First-principles data

CdHg<sub>3</sub>I<sub>5</sub>Br<sub>3</sub> [Pmm2, no. 25] / PBE+D3(BJ) / mean separation ⟨d⟩ between bromine and its 2 closest neighbors 2.690 Å
H<sub>4</sub>MnO<sub>2</sub>Br<sub>2</sub> [C2/m, no. 12] / PBE / mean separation ⟨d⟩ between bromine and its 2 closest neighbors 2.381 Å
CoBr<sub>2</sub>Cl [Cmcm, no. 63] / rev-vdW-DF2 / mean separation ⟨d⟩ between bromine and its 2 closest neighbors 2.397 Å
CsSrBr<sub>3</sub> (cesium strontium bromide) [Cm, no. 8] / PBEsol / mean separation ⟨d⟩ between bromine and its 2 closest neighbors 2.963 Å
KH<sub>2</sub>OBr<sub>2</sub>Cl [Pc, no. 7] / PBEsol / mean separation ⟨d⟩ between bromine and its 2 closest neighbors 2.637 Å / mean separation ⟨d⟩ between chlorine and its 2 closest neighbors 2.326 Å